r²SCAN+SOC gives In4AtBr3 (Cmmm) a r2SCAN gap with the coupling of 0.78 eV.
r2SCAN gives Ti$_6$InSb (Pm$\bar{3}$) an absorption of a small sphere in water (400 to 700 nm) of 16 μm²/μm³ and an absorption of a small sphere in water (700 to 1350 nm) of 4.5 μm²/μm³.
r2SCAN gives SrCoRhGe$_2$ (I$\bar{4}$m2) a states at the Fermi level per eV per atom of its element (Sr 4d) of 0.19, a states at the Fermi level per eV per atom of its element (Co 3d) of 0.46, a states at the Fermi level per eV per atom of its element (Rh 4d) of 0.24, a states at the Fermi level per eV per atom of its element (Ge 4s) of 0.028 and a states at the Fermi level per eV per atom of its element (Ge 4p) of 0.19.
r²SCAN+U shifted to the HSE06 gap predicts that NiInPuO$_6$ (P$\bar{3}$1c) has a theoretical onset above band gap of 0.02 eV, an onset of direct absorption at 10 per μm of 2.69 eV, a direct absorption at 589 nm of 0.00 per μm and an efficiency of an ideal solar cell 0.5 μm thick by direct absorption of 11.8 %.
r²SCAN+rVV10 predicts that K2MgP2S6 (P21/c) has a field gradient Vzz (K) of -1.16 ×10²¹ V/m², a field gradient's asymmetry (K) of 0.26, a quadrupole coupling size (K) of 1.69 MHz, a highest NQR line (K) of 0.855 MHz, a field gradient Vzz (Mg) of 0.51 ×10²¹ V/m² and a field gradient's asymmetry (Mg) of 0.37.
r2SCAN gives CaMg$_7$Si$_8$O$_{24}$ (P1) a volume of 10.7 Å³/atom.
r2SCAN gives V$_4$Al$_{23}$ (P6$_3$/mmc) a mean Bader charge (V) of -0.37 e and a mean Bader charge (Al) of 0.06 e.
r²SCAN+rVV10 shifted to the HSE06 gap predicts that InSn$_2$Br$_5$ (I4/mcm) has an onset of direct absorption at 1 per μm of 3.08 eV, a theoretical onset above band gap of 0.27 eV, an onset of direct absorption at 10 per μm of 3.19 eV, a direct absorption at 589 nm of 0.00 per μm and an efficiency of an ideal solar cell 0.5 μm thick by direct absorption of 3.4 %.